DFT results

TiWO3 (C2/m), (100) surface, 10.4 Å film | HSE06 hybrid DFT (remark: doubtful: it includes the strain energy of another functional's geometry) | surface energy: 1.13 J/m²